DFT results

ScReGa (P4/nmm) by DFT-PBE → cell volume per atom 18 Å3/atom
RbNaBe2F6 (P21) by DFT-r2SCAN → density ρ 2.70 g/cm^3, decomposition energy ΔE_d (compound minus competing phases) 23 meV per atom, cohesion energy 4.80 eV per atom
Pd2ScO4 (I41/a) by DFT-r2SCAN → density ρ 7.03 g/cm^3, decomposition energy ΔE_d (compound minus competing phases) 10 meV per atom, cohesion energy 5.08 eV per atom, electronic density of states at the Fermi level N(E_F) 0.15 per eV per atom
CaIrSb (Pnma) by DFT-r2SCAN → E_form -0.8 eV per atom
Ni9O8F2 (C2/m) by r²SCAN+U → E_form -1.4 eV per atom
YNiO3 (R-3) by r²SCAN+U → cell volume per atom 11 Å3/atom
BaZnSiO4 (P63) by r²SCANh → computed band gap 5.2 eV
KMg2Zn2As3 (R-3m) by r²SCAN+rVV10 → E_form -0.6 eV per atom
Ag2SnTe3 (Cc) by r²SCAN with spin-orbit coupling → bandgap computed using r2SCAN with SOC 0.00 eV; vs measured: Ag2SnTe3 (phase not stated): band gap 0.08 eV (electrical)
Li6LuSb3 (R-3m), gap: HSE06, wavelength: 589, thickness: 500 by r²SCAN+rVV10 with independent particles and HSE06's gap → high-frequency dielectric constant ε_∞ in the independent-particle approximation 11.15
VF4 (P21/c) by r²SCAN+rVV10 → density ρ 3.50 g/cm^3, decomposition energy ΔE_d (compound minus competing phases) -38 meV per atom, cohesion energy 4.83 eV per atom; vs measured: density 3.15 g/cm³ (293 K, pyknometry), cohesive energy 4.63 eV per atom (heats of formation)
Pd3SeS3Cl2 (Cm) by DFT-HSE06 → computed band gap 1.3 eV
MoF3 (I4/mmm) by DFT-r2SCAN → density ρ 3.88 g/cm^3, decomposition energy ΔE_d (compound minus competing phases) 17 meV per atom, cohesion energy 4.65 eV per atom; vs measured: MoF3 (hexagonal, R-3c): density 4.64 g/cm³ (298 K)
Li3Ta4S8 (P-3m1) by DFT-r2SCAN → E_form -1.4 eV per atom
Ca3Bi2I6 (R-3m) by r²SCAN+rVV10 → density ρ 4.91 g/cm^3, decomposition energy ΔE_d (compound minus competing phases) 25 meV per atom, cohesion energy 3.35 eV per atom
K2CoS2 (Ibam) by r²SCAN+rVV10 → cell volume per atom 25 Å3/atom